{"compound": "MgH2S2O8", "space_group": "P21/c, No. 14", "method": "r2SCAN", "remark": "without LO-TO splitting", "highest-frequency Γ mode without LO–TO splitting [cm^-1]": 3343}
{"compound": "Cu16Mg6Si7", "space_group": "Fm-3m, No. 225", "method": "r2SCAN", "room-temperature resistivity [μΩ cm]": 12}
{"compound": "SrHfB2O6", "space_group": "R-3, No. 148", "system": "at 600 K", "method": "r2SCAN", "cubic anharmonicity of the forces at classical thermal amplitudes as a percentage of the harmonic term": 19, "100 × τ_4ph⁻¹/τ_total⁻¹ for heat-carrying modes": 15, "percent of lattice heat conduction due to interband phonon tunneling": 16}
{"compound": "hetaerolite (Mn2ZnO4)", "method": "r2SCAN+U", "maximum phonon frequency [cm^-1]": 702, "highest longitudinal-optic mode frequency at the Brillouin zone centre [cm^-1]": 690, "mean phonon frequency [cm^-1]": 364, "Debye characteristic temperature from the first moment of the phonon spectrum [K]": 698, "largest gap in the vibrational density of states (VDOS) [cm^-1]": 0, "E_ZPE [meV atom⁻¹]": 67.6}